RPBE//rev-vdW-DF2 run on O2 adsorbed on Ir(111) precovered with 1.9 hfac per nm², 1.61 nm² cell, hfac: hexafluoroacetylacetonate (remark: the same calculation in rev-vdW-DF2 missed its lab check on clean surfaces; the clean surface's cell may differ in width) finished: change in adsorption energy relative to the clean surface (positive = weaker binding) = 0.34 eV
r2SCAN+rVV10//rev-vdW-DF2 run on CoCp2 adsorbed on Co/Si-terminated CoSi(100) precovered with 6.4 Cl per nm², supercell area of 1.56 nm² (remark: the same calculation in rev-vdW-DF2 missed its lab check on clean surfaces; includes a transfer of charge that depends on the cell, and is probably overstated; the energy of spin polarization is rev-vdW-DF2's; the slab's lower magnetic state isn't used; it binds differently on the clean surface) finished: change in adsorption energy relative to the clean surface (positive = weaker binding) = -0.97 eV
RPBE//rev-vdW-DF2 run on Rh(MeCp)(chd) adsorbed on Rh(111) precovered with 5.7 NH per nm², 1.57 nm² cell, chd: 1,3-cyclohexadiene (remark: the same calculation in rev-vdW-DF2 missed its lab check on clean surfaces; it binds differently on the clean surface) finished: change in adsorption energy relative to the clean surface (positive = weaker binding) = -0.23 eV
r2SCAN+rVV10//rev-vdW-DF2 run on SiH2CH3 adsorbed on the Ni/Si-terminated (111) surface of NiSi at an acetylacetonate precoverage of 1.9 nm⁻², 1.54 nm² cell, acac: acetylacetonate (remark: the same calculation in rev-vdW-DF2 missed its lab check on clean surfaces; the clean surface's cell may differ in width) finished: change in adsorption energy relative to the clean surface (positive = weaker binding) = 0.10 eV
RPBE//rev-vdW-DF2 run on Mo(C6H6)(CO)3(ads) on NH-precovered Mo(110) with a NH areal density of 9.1 × 10^14 cm⁻², supercell area of 1.75 nm² (remark: the same calculation in rev-vdW-DF2 missed its lab check on clean surfaces; the layer rearranges into a lower form than its reference; it may split as it lands) finished: change in adsorption energy relative to the clean surface (positive = weaker binding) = 2.05 eV
rev-vdW-DF2 run on Ru(CO)4 adsorbed on Ru(0001) precovered with 5.9 O per nm², 1.02 nm² cell (remark: this method missed its lab check on clean surfaces; a ligand is bound by another atom than usual; an adsorbed state may be short-lived; it may split as it lands) finished: change in adsorption energy relative to the clean surface (positive = weaker binding) = 1.13 eV
RPBE//rev-vdW-DF2 run on SiHI2 adsorbed on Ni-terminated δ-Ni2Si(100) (axes b < a < c) precovered with 5.7 I per nm², supercell area of 1.05 nm² (remark: the same calculation in rev-vdW-DF2 missed its lab check on clean surfaces; an adsorbed state may be short-lived) finished: change in adsorption energy relative to the clean surface (positive = weaker binding) = 2.15 eV